O in-diffusion at Si/Ti-terminated Ti5Si3(0001), initial state: most stable surface site, final state: most stable subsurface site down to 2.15 Å, moving atom: the most weakly adsorbed of 5 O per cell (10.4 nm⁻²), others remain adsorbed
functional: BEEF-vdW + harmonic transition-state theory on rescaled rev-vdW-DF2 geometries and vibrations
remark: not checked against measurements; metastable, as a structure with one of the layer's atoms under the surface lies lower; the saddle leads to a state with another adatom moved
common logarithm of the first-order rate constant (s⁻¹) at 200 °C: 5.6
common logarithm of the first-order rate constant (s⁻¹) at 300 °C: 6.9
common logarithm of the first-order rate constant (s⁻¹) at 400 °C: 7.8

O migration toward the Sc-terminated (010) face of ScSi from below, axes c < a < b, 1.7 O atoms/nm², from its most stable site 2.15 to 4.3 Å deep to that up to 2.15 Å deep
functional: r2SCAN+rVV10 + harmonic transition-state theory on rescaled rev-vdW-DF2 geometries and vibrations
remark: not checked against measurements; run without spin, though it may be magnetic
common logarithm of the first-order rate constant (s⁻¹) at 200 °C: 0.7
common logarithm of the first-order rate constant (s⁻¹) at 300 °C: 2.8
common logarithm of the first-order rate constant (s⁻¹) at 400 °C: 4.3

outward diffusion of O at the Si-terminated ZrSi2(021) surface, axes c < a < b, the most weakly bound atom of an adsorbed layer of 4.9 O atoms/nm² (3 per cell), with the others left on the surface, from its most stable site up to 2.58 Å deep to that on the surface
functional: r2SCAN+rVV10 + harmonic transition-state theory on rescaled rev-vdW-DF2 geometries and vibrations
remark: not checked against measurements
common logarithm of the first-order rate constant (s⁻¹) at 200 °C: 4.2
common logarithm of the first-order rate constant (s⁻¹) at 300 °C: 5.7
common logarithm of the first-order rate constant (s⁻¹) at 400 °C: 6.8

B migration at Cu(100) (toward the bulk), 1.7 B atoms/nm², from the lowest-energy site within 2.15 Å below the surface to the lowest-energy site at a depth of 2.15–4.3 Å
functional: rev-vdW-DF2 + harmonic transition-state theory
remark: not checked against measurements; a host atom moved far off its site; metastable, as a structure with a displaced host atom lies lower; a whole plane shifted sideways, so it may depend on the slab's size
common logarithm of the first-order rate constant (s⁻¹) at 200 °C: 3.9
common logarithm of the first-order rate constant (s⁻¹) at 300 °C: 5.4
common logarithm of the first-order rate constant (s⁻¹) at 400 °C: 6.5

Zr2Al2O7 in non-crystalline form, reaction Zr-O + NH3 → Zr-NH2 + H-O of one molecule with one Zr-O bond, for one 2.17 Å bond chosen as representative, with 8 O around the Zr under attack and 1 Al plus 2 Zr around the leaving O, at 97° and 112° to the bond
functional: transition-state theory on r2SCAN+rVV10
remark: not checked against measurements; a learned potential made the glass; other bonds change too; the search is unsure in glasses with a metal; includes the molecule's move from another atom, where it may react more easily; the attacked bond doesn't fully break; no tunnelling or back reaction
log₁₀ of the elementary-step rate constant in s⁻¹ once the molecule has reached the bond, at 400 °C: -5.0
log₁₀ of the elementary-step rate constant in s⁻¹ once the molecule has reached the bond, at 900 °C: 2.8

inward migration of N at Si-terminated C49-TiSi2(021), axes a < c < b, the most weakly bound atom of an adsorbed layer of 4.9 N atoms/nm² (4 per cell), with the others left on the surface, from its most stable site on the surface to that up to 2.37 Å deep
functional: rev-vdW-DF2 + harmonic transition-state theory
remark: not checked against measurements; the real surface would probably be partly covered by its own adatoms
common logarithm of the first-order rate constant (s⁻¹) at 200 °C: -1.0
common logarithm of the first-order rate constant (s⁻¹) at 300 °C: 1.4
common logarithm of the first-order rate constant (s⁻¹) at 400 °C: 3.1

S diffusion into the Si-terminated NbSi2(10-12) surface, S coverage 1.0 × 10¹⁴ cm⁻², on-surface → subsurface (to 2.15 Å depth), lowest-energy site for each
functional: RPBE + harmonic transition-state theory on rescaled rev-vdW-DF2 geometries and vibrations
remark: not checked against measurements; a lower route may have been missed; rough, as the saddle is mainly a motion of other atoms; the saddle leads to a state with a displaced host atom
common logarithm of the first-order rate constant (s⁻¹) at 200 °C: -43.7
common logarithm of the first-order rate constant (s⁻¹) at 300 °C: -33.8
common logarithm of the first-order rate constant (s⁻¹) at 400 °C: -26.9

H diffusing outward at the Rh(100) surface, H adlayer at 10.4 atoms nm⁻², 6 per cell, its weakest-bound atom from the most stable site 2.15–4.3 Å deep to the most stable site no deeper than 2.15 Å, other adatoms left on the surface, no tunneling
functional: rev-vdW-DF2 + harmonic transition-state theory
remark: not checked against measurements; the saddle leads to a state with another adatom moved
common logarithm of the first-order rate constant (s⁻¹) at 200 °C: 7.2
common logarithm of the first-order rate constant (s⁻¹) at 300 °C: 8.1
common logarithm of the first-order rate constant (s⁻¹) at 400 °C: 8.8

diffusion of subsurface N toward the Si/Ti-terminated TiSi(210) surface, axes b < c < a, the most weakly bound atom of an adsorbed layer of 5.1 N atoms/nm² (5 per cell), with the others left on the surface, from its most stable site up to 2.15 Å deep to that on the surface
functional: rev-vdW-DF2 + harmonic transition-state theory
remark: not checked against measurements
common logarithm of the first-order rate constant (s⁻¹) at 200 °C: 3.9
common logarithm of the first-order rate constant (s⁻¹) at 300 °C: 5.5
common logarithm of the first-order rate constant (s⁻¹) at 400 °C: 6.6

H in-diffusion at Co/Si-terminated CoSi2(110), 9.9 H atoms per nm² adsorbed (8 per cell), weakest-bound atom only, from the most stable surface site to the most stable site no deeper than 2.15 Å, remaining H left on the surface, over-the-barrier only
functional: RPBE + harmonic transition-state theory on rescaled rev-vdW-DF2 geometries and vibrations
remark: not checked against measurements; metastable, as a structure with another adatom moved lies lower; rough, as the saddle is mainly a motion of other atoms; the saddle leads to a state with another adatom moved
common logarithm of the first-order rate constant (s⁻¹) at 200 °C: -0.4
common logarithm of the first-order rate constant (s⁻¹) at 300 °C: 2.0
common logarithm of the first-order rate constant (s⁻¹) at 400 °C: 3.7

inward diffusion of C at the Mo(100) surface, 1.3 C atoms/nm², from its most stable site on the surface to that up to 2.15 Å deep
functional: rev-vdW-DF2 + harmonic transition-state theory
remark: this method missed its lab check
common logarithm of the first-order rate constant (s⁻¹) at 200 °C: -27.6
common logarithm of the first-order rate constant (s⁻¹) at 300 °C: -20.5
common logarithm of the first-order rate constant (s⁻¹) at 400 °C: -15.5

organosilicate glass (SiCOH) with one methyl group to three Si (modelled as Si30C10O55H30), reaction Si-O + CH3OH → Si-OCH3 + H-O of one molecule with one Si-O bond, at one 1.62 Å bond picked as typical, with the attacked Si bonded to 4 O, and the leaving O to 2 Si at an angle of 136° to the bond
functional: transition-state theory on r2SCAN+rVV10
remark: not checked against measurements; the glass is a bond-switching model; may be several orders of magnitude too high; the highest of 2 saddles; no tunnelling or back reaction
log₁₀ of the elementary-step rate constant in s⁻¹ once the molecule has reached the bond, at 25 °C: -12.0
log10 of the reaction rate per bond in s⁻¹ at 25 °C, in equilibrium with the gas at 1 bar: -21.2